Computed values

formula & space group & case & theory & remark & result \\
\hline
orthorhombic Ba2In2O5 & - & under biaxial strain of +2% in the (001) plane & MS-B86bl & - & strain energy 6.619 meV atom⁻¹; mean biaxial stress (tension positive) 3.235 GPa \\
ordered CdS0.5Se0.5 & R3m & under biaxial strain of +1.5% in the (0001) plane & GGA-PBEsol & - & strain energy 3.325 meV atom⁻¹; mean biaxial stress (tension positive) 1.354 GPa \\
ordered ZnSe0.25S0.5Te0.25 & Cm & +2.4% uniaxial deformation along [100] & Stillinger-Weber (force field) & - & strain energy 3.681 meV atom⁻¹; longitudinal stress in uniaxial tension (+) or compression (−) 2.157 GPa \\
S2Se4Sn3 & P-3m1 & under biaxial strain of +4.5% in the (0001) plane & LDA & doubtful: it relaxed to a cell whose proportions differ from the given one's by over 8% & strain energy 30.33 meV atom⁻¹; mean biaxial stress (tension positive) 4.101 GPa \\